Calculated properties

[PBE] Ti3NbAl2C2 (P3m1), (11-20) surface, 4.6 Å film: work function = 3.73 eV
[vdW-DF] La2Ni2In (P4/mbm), (100) surface, 3.8 Å film: work function = 1.67 eV
[LDA] hexagonal close-packed palladium, (0001) surface, 6.8 Å film: work function = 5.78 eV [experimental value: Pd (fcc, Fm-3m): work function = 5.12 eV]
[PBEsol] InGaBi2 (P-4m2), (001) surface, 19.1 Å film: work function = 4.35 eV